First-principles data

Formula	Space group	Theory	Remark	Magnetic moment [μB/atom]
V4SnC3	P6_3/mmc, no. 194	PBE	-	0.0
CaRhB	P63/mmc	r2SCAN	-	0.0
MgBeF4	Cmcm, no. 63	PBE	-	0.0
K2RuNbO6	R-3, no. 148	r2SCAN	-	0.0
Mn3Cu4As3	Cmcm, no. 63	r2SCAN+rVV10	-	0.0
KY2CuS4	Cmcm, no. 63	r2SCAN+rVV10	-	0.0
Sr2MgMn2P2O2	I4/mmm	r2SCANh	-	0.0
ZnCl2 (zinc(II) chloride)	Pbcn, no. 60	r2SCAN	-	0.0
Mg3TeS2	Cmc21	r2SCAN+rVV10	-	0.0
GdTe2 (gadolinium ditelluride)	Pbcm, no. 57	r2SCAN	-	0.0
RbSiF5	Pna21	PBE0	-	0.0
CsGaH4	Pnma	PBEsol	-	0.0
Cs3Ag3BiAs	R3m	r2SCAN+rVV10	-	0.0
Rb2Ag2GeSe4	Ibam, no. 72	r2SCAN+rVV10	-	0.0
Sr2GaOsO6	Cmmm	r2SCAN	-	0.0
chalcopyrite manganese germanium phosphide	-	r2SCAN	-	0.0
CsCr2As2	I4/mmm, no. 139	r2SCAN	the magnetic order is undecided	1.4
VRuOs	Ama2, no. 40	r2SCAN	-	0.3
Cs2FeAuF6	Fm-3m, no. 225	r2SCAN+U	-	0.0
Li3TlF6	R3, no. 146	r2SCAN	-	0.0
BaAg2SiS4	I-42m, no. 121	r2SCAN+rVV10	-	0.0
Lu(CN2)Cl	Cccm, no. 66	PBE	-	0.0
ZrCo2Be	R-3m, no. 166	PBE	-	0.0
Zn2AlNbN4	I-4	r2SCANh	-	0.0
Rb2HfZr3O9	P2_1/m, no. 11	r2SCAN	-	0.0
YF3 (yttrium(III) fluoride)	P6_3/m, no. 176	HSE06	-	0.0
NaNi2TeO6	C2, no. 5	r2SCAN+rVV10	-	0.0
Sc2AlSi2	I4/mmm	PBE	-	0.0
Sr2CrIrO6	I4/m, no. 87	r2SCAN	-	0.1
YOs2B2	Fddd, no. 70	PBE	-	0.0
SrEuGe2	Amm2, no. 38	r2SCAN	-	1.8
AgMnO2	C2/m, no. 12	PBE	-	0.0